Simulation summary

Ga3Si4S3 [#156] by r2SCAN+rVV10 → net moment 0.0 μB/atom